DFT results

Calculations on Ir5InAl4 in P4/mmm with r²SCAN yield a DOS at the Fermi level (SOC included) of 0.25 per eV per atom. With r²SCAN + spin-orbit coupling, we obtain for monoclinic Cs3Ca2PaO6 in C2/m, no. 12 a magnitude of the valence-band spin splitting of 0.00 meV, a VB spin-splitting coefficient α of 0.00 eV Å, an energy separation of the spin-split conduction bands of 0.00 meV and a spin-splitting parameter α of the conduction band of 0.00 eV Å.